Within HSE06, KNaSe [F-43m] (remark: doubtful: it includes the strain energy of another functional's geometry) is found to have an enthalpy of mixing ΔH_mix from the Fm-3m end members Na2Se and K2Se of 56.47 meV atom⁻¹.